Computed values

Q: What does DFT (r2SCAN) give for La4Pt2Ga5 (P2/m, No. 10)?
A: The plasma frequency is 3.58 eV, the rms Fermi velocity is 4.22 ×10⁵ m/s, the resistivity times mean free path is 17.1 ×10⁻¹⁶ Ω m², the lowest plasma frequency is 2.49 eV, the highest plasma frequency is 4.67 eV and the resistivity times mean free path along best axis is 10.6 ×10⁻¹⁶ Ω m².

Task: estimate the DFT (r2SCAN) result for Y2Cu4GaGe3 (P-4m2, No. 115).
Answer: plasma frequency 4.98 eV, rms Fermi velocity 7.12 ×10⁵ m/s, resistivity times mean free path 14.7 ×10⁻¹⁶ Ω m², lowest plasma frequency 4.24 eV, highest plasma frequency 5.31 eV and resistivity times mean free path along best axis 13.0 ×10⁻¹⁶ Ω m²

Task: estimate the DFT (r2SCAN) result for V2Co2Pt (P4/mbm, No. 127).
Answer: plasma frequency 2.32 eV, rms Fermi velocity 2.65 ×10⁵ m/s, resistivity times mean free path 27.8 ×10⁻¹⁶ Ω m², lowest plasma frequency 1.96 eV, highest plasma frequency 2.92 eV and resistivity times mean free path along best axis 18.1 ×10⁻¹⁶ Ω m²

Q: What does DFT (r2SCAN) give for Co3Ni4Rh2 (C2/m, No. 12)?
A: The plasma frequency is 5.17 eV, the rms Fermi velocity is 3.79 ×10⁵ m/s, the resistivity times mean free path is 9.55 ×10⁻¹⁶ Ω m², the lowest plasma frequency is 4.94 eV, the highest plasma frequency is 5.49 eV and the resistivity times mean free path along best axis is 9.07 ×10⁻¹⁶ Ω m².

Task: estimate the DFT (r2SCAN) result for Ru3Ir (P63/mmc).
Answer: plasma frequency 8.12 eV, rms Fermi velocity 6.72 ×10⁵ m/s, resistivity times mean free path 5.20 ×10⁻¹⁶ Ω m², lowest plasma frequency 7.88 eV, highest plasma frequency 8.58 eV and resistivity times mean free path along best axis 4.45 ×10⁻¹⁶ Ω m²

Task: estimate the r²SCAN+rVV10 result for Y4CuTe3 (Cmmm, No. 65).
Answer: plasma frequency 2.64 eV, rms Fermi velocity 3.13 ×10⁵ m/s, resistivity times mean free path 25.7 ×10⁻¹⁶ Ω m², lowest plasma frequency 2.31 eV, highest plasma frequency 2.83 eV and resistivity times mean free path along best axis 21.9 ×10⁻¹⁶ Ω m²

Q: What does DFT (r2SCAN) give for La2RuIr3Ga4 (P-4m2)?
A: The plasma frequency is 3.29 eV, the rms Fermi velocity is 3.88 ×10⁵ m/s, the resistivity times mean free path is 18.6 ×10⁻¹⁶ Ω m², the lowest plasma frequency is 2.58 eV, the highest plasma frequency is 3.60 eV and the resistivity times mean free path along best axis is 15.6 ×10⁻¹⁶ Ω m².

Task: estimate the DFT (r2SCAN) result for Zr5Ru6In (Immm, No. 71).
Answer: plasma frequency 3.66 eV, rms Fermi velocity 6.78 ×10⁵ m/s, resistivity times mean free path 25.4 ×10⁻¹⁶ Ω m², lowest plasma frequency 3.42 eV, highest plasma frequency 3.89 eV and resistivity times mean free path along best axis 22.1 ×10⁻¹⁶ Ω m²